| Crystal | Case | Method | Remark | (0/−) charge transition level below the CBM [eV] | (0/−) charge transition level above the VBM [eV] |
|---|---|---|---|---|---|
| interstitial O in amorphous Ga-Zn oxide (Ga:Zn = 1:1) | at a site where it rests at charge 0 as a peroxide ion, with O bonded to Ga at 1.92 Å, Ga at 1.93 Å, and O bonded to Zn at 2.04 Å, Zn at 2.13 Å | HSE | a learned potential made the glass; not checked against measurements, and a related check on crystals missed; a single hole may be bound too weakly; one site in one model; may include the glass's own relaxation; a lower form of another sort isn't counted | 0.96 | 1.87 |